Calculated properties

compound; system; method; remark; reactive adsorption energy (against half a free Al2Me6 molecule) [eV]
AlMe3 adsorbed on fluorinated rutile GeO2(110), with 5.6 terminal F and 5.6 bridging F per nm²; coverage 0.93 per nm², reacted: split into AlCH3 (on F and O) and C2H6 (unbound), 2 Al-C bonds opened and 1 C-C bond formed; r²SCAN+rVV10; "not checked against measurements; electrons probably enter the slab's conduction band, so it's sensitive to the cell and method; depends on the slab's thickness"; -1.59